Computed values

## Mg2Cd2TeSe3 in C2, no. 5, Al_{Mg}
r²SCAN+rVV10 with HSE06 band edges results
(+/0) defect level above the top of the valence band: 2.35 eV
(+/0) defect level below the bottom of the conduction band: 0.04 eV

## CrTa2Se6 (40-1) in C2/m, no. 12, top layer Se, then Ta
r²SCAN+rVV10 results
direction-averaged surface stress (tensile positive): 0.3 N/m

## cubic Na2S, Ca_{Na}
r²SCAN with HSE06 band edges results
(+/0) defect level above the top of the valence band: 3.42 eV
(+/0) defect level below the bottom of the conduction band: 0.11 eV

## kesterite-type Cu2ZnSnS4 (110), top layer S, then CuZn, from the bulk band edges
HSE results
electron affinity χ: 5.11 eV

## Li2BeSiO4 (011) in Pc, no. 7, top layer half a plane of Li, then LiO, from the bulk band edges
HSE results
electron affinity χ: -0.69 eV

## Ag2In2GeS6 in Cc, no. 9, Ag–In antisite pair, charge: 0
r²SCAN results
ΔE for site exchange of a nearby atom pair: 1.01 eV

## hexagonal Li3P in P63/mmc, Zn on Li's site, site 2b at 0 0 0.25, in the growth that favours it most
r²SCAN with HSE06 band edges results
E_form at the VBM (q = +1): -0.82 eV
E_form at the VBM (q = 0): 0.44 eV
E_form at the VBM (q = -1): 2.28 eV

## zircon-type HfSiO4, F_{O}
HSE results
metastable (+/0) defect level above the top of the valence band: 6.21 eV
metastable (+/0) defect level below the bottom of the conduction band: 1.03 eV

## HfSe5 in Cmcm, no. 63
r²SCAN+rVV10 results
enthalpy of formation: -0.75 eV/atom

## CeErS3 (100) in P21/m, no. 11, top layer S, then Er (out of ErS), S (out of ErS) and CeS
r²SCAN results
remark: 4f moments left out
magnetic moment within the atomic spheres of the uppermost Ce atoms: 1.00 Bohr magnetons

## Sr3MnSi2O8 in P-3m1, (11-20) surface, ending in 2 O over Sr3MnSi2O4
r²SCAN+U results
outward relaxation of surface O atoms relative to the slab center: -0.08 Å

## Ba2YTaO6 in Fm-3m, no. 225, Mg_{Y}
r²SCAN with HSE06 band edges results
remark: The perfect crystal gains by a distortion that a defect or a carrier set off in another calculation, so it is probably unstable at 0 K, and these numbers are for the undistorted form
no. of unpaired electrons for defect charge +2: 1
no. of unpaired electrons for defect charge +1: 0.00
no. of unpaired electrons for defect charge -1: 0.00

## As2O5 in P41212, (100) surface, ending in 2 O over As, from the bulk band edges
HSE results
electron affinity χ: 7.10 eV

## La2PtCuSn4 (113) in Amm2, no. 38, top layer Pt, then Sn and, on the other side, top layer Cu, then Sn
r²SCAN results
mean E_surf: 0.74 J/m2
isotropic part of the mean tensile surface stress: 1.1 N/m

## AuInCr4S8 in F-43m, (100) surface, ending in half a plane of Au over 2 S, from the bulk band edges
HSE results
ionization potential: 6.04 eV

## Ba3(BO3)As in P63/mmc, O vacancy
r²SCAN with HSE06 band edges results
remark: further charges may be stable
no. of unpaired electrons for defect charge +2: 0.00
no. of unpaired electrons for defect charge +1: 1
no. of unpaired electrons for defect charge 0: 0.00